compound; system; theory; remark; result
V_O–Cl complex near the interface of SiO2 with Si3N4; 0.2 Å from interface 1 on the amorphous Si3N4 side; hybrid DFT (HSE06); "one site in one model; the defect moves or rebonds away from this site; not checked against measurements"; "binding energy E_b referenced to an isolated Cl atom, positive for a bound state, with the defect charge unchanged at +1 4.51 eV; binding energy of Cl relative to a free Cl atom (positive if bound), Fermi level at midgap of amorphous Si3N4 1.92 eV"
V_O–Cl complex near the Al2O3/cation-terminated In0.5Ga0.5As(001) interface; distance into In0.5Ga0.5As from interface 1: 0.1 Å (upper cation-terminated (001) face of In0.5Ga0.5As, Al2O3 overlayer); hybrid DFT (HSE06); "one site in one model; includes a wider rearrangement of the stack; not checked against measurements"; "binding energy E_b referenced to an isolated Cl atom, positive for a bound state, with the defect charge unchanged at +1 3.16 eV; Cl binding energy E_b (free-atom reference, E_F at the In0.5Ga0.5As VBM, positive = bound) 2.83 eV; chlorine binding energy referenced to the isolated atom (Fermi energy at the center of the In0.5Ga0.5As bandgap, positive if favorable) 2.57 eV; binding energy relative to an isolated Cl atom with the Fermi level at the conduction band minimum of In0.5Ga0.5As (positive = bound) 2.31 eV"
an O vacancy with added Cl near the interface of amorphous Al2O3 on amorphous SiO2; 0.6 Å into the amorphous Al2O3 from interface 1; DFT (r2SCAN); "one site in one model; a lower structure may be missing; not checked against measurements"; E_bind of Cl (isolated-atom reference, positive = stable against loss of the atom), E_F at the amorphous Al2O3 VBM 2.00 eV
N_2O≡Si• dangling bond with added Cl, near the Si2N2O/Si(001) interface; 3.5 Å from interface 1 on the amorphous Si2N2O side; hybrid DFT (HSE06); "one site in one model; the site was built around H, so may be tight; a lower structure may be missing; not checked against measurements"; "binding energy E_b referenced to an isolated Cl atom, positive for a bound state, with the defect charge unchanged at 0 3.53 eV; Cl detachment energy to a free atom (electron chemical potential at the Si valence band top, positive if bound) 3.53 eV; chlorine binding energy referenced to the free atom for a Fermi level in the middle of the silicon band gap (positive when bound) 3.53 eV; energy required to remove Cl as a free atom with E_F at the bottom of the Si conduction band 3.53 eV"
vacancy on an O site with Cl incorporated, near the interface of SiO2 on Si(001) (structure model 2); located in Si, interface 1 at a distance of 0.8 Å; HISS; "one site in one model; the passivant doesn't stay bonded at the defect; its rebonding leaves an atom further out short of a bond; its depth differs with its charge; not checked against measurements"; binding energy E_b referenced to an isolated Cl atom, positive for a bound state, with the defect charge unchanged at 0 1.48 eV